Simulation summary

| crystal | symmetry | system | method | result |
|---|---|---|---|---|
| Cs3KI4 | Pm-3m | - | r2SCAN+rVV10 | net magnetic moment μ 0.00 μB/atom |
| PtHfSe2S2 | R-3m | temperature: 300 | r2SCAN+D4 | relative weight of four-phonon processes in the scattering of heat-conducting phonons at 300 K (r2SCAN Boltzmann transport) 10 %; κ-weighted median phonon MFP (r2SCAN, BTE, 300 K) 114.8 nm |
| CuPtTe3 | R3m | - | r2SCAN with spin-orbit coupling | average spin splitting at the Fermi level (r2SCAN) 84 meV |
| Mg2Ir3Si | P63/mmc | - | r2SCAN | mean interband contribution to Im ε between 800 and 2500 nm 42.9; average C_abs/V of a small sphere in water (λ = 700–1350 nm) 4.5 μm² per μm³; average C_abs/V of a small sphere in water (λ = 400–700 nm) 18.4 μm² per μm³ |